Calculated properties

r2SCAN predicts that ThZr2F12 (C2/m, no. 12) has a C44 of 55.9 GPa, a C55 of 51.7 GPa, a C66 of 63.5 GPa, a C15 of -0.7 GPa, a C25 of 3.7 GPa and a C35 of -13.8 GPa.
r2SCAN gives ScHfCo (C2/m) a C44 of 49.4 GPa, a C55 of 56.0 GPa, a C66 of 46.3 GPa, a C15 of 5.2 GPa, a C25 of -4.6 GPa and a C35 of 10.5 GPa.
r2SCAN predicts that MnRh5In4 (P4/mmm) has a C11 of 240 GPa, a C12 of 140 GPa, a C13 of 139 GPa, a C33 of 241 GPa, a C44 of 93.2 GPa and a C66 of 95.0 GPa.
r²SCAN+rVV10 predicts that niobium pentoxide (Nb2O5) (P21/m, no. 11) has a C11 of 200 GPa, a C12 of 61.4 GPa, a C13 of 15.9 GPa, a C22 of 270 GPa, a C23 of 11.7 GPa and a C33 of 48.8 GPa.
r²SCAN+U gives SrMn(SO4)2 (R-3, no. 148) a C15 of -1.6 GPa.
r2SCAN predicts that CuV3O8 (P-1) has a C44 of 44.9 GPa, a C55 of 51.1 GPa, a C66 of 44.2 GPa, a C14 of -13.8 GPa, a C15 of -3.7 GPa and a C16 of -10.9 GPa.
r²SCAN+U gives LaY3Mo4O14 (P-1, no. 2) a C45 of -0.6 GPa, a C46 of -0.7 GPa and a C56 of -5.6 GPa.
r2SCAN predicts that lead sesquioxide (Pb2O3) (Pnma, no. 62) has a C11 of 186 GPa, a C12 of 90.6 GPa, a C13 of 102 GPa, a C22 of 185 GPa, a C23 of 103 GPa and a C33 of 174 GPa.
r2SCAN gives Pt2Ag5 (C2/m, no. 12) a C11 of 195 GPa, a C12 of 114 GPa, a C13 of 99.9 GPa, a C22 of 173 GPa, a C23 of 129 GPa and a C33 of 193 GPa.
r2SCAN predicts that Sr3Pd2As4 (C2/m, no. 12) has a C44 of 30.2 GPa, a C55 of 44.5 GPa, a C66 of 29.0 GPa, a C15 of -10.1 GPa, a C25 of -19.5 GPa and a C35 of -16.1 GPa.
r2SCAN gives UTcC2 (Pnma, no. 62) a C11 of 426 GPa, a C12 of 148 GPa, a C13 of 202 GPa, a C22 of 378 GPa, a C23 of 182 GPa and a C33 of 474 GPa.
r2SCAN gives NbCo4Al5 (P4/mmm) a C11 of 309 GPa, a C12 of 102 GPa, a C13 of 121 GPa, a C33 of 254 GPa, a C44 of 149 GPa and a C66 of 122 GPa.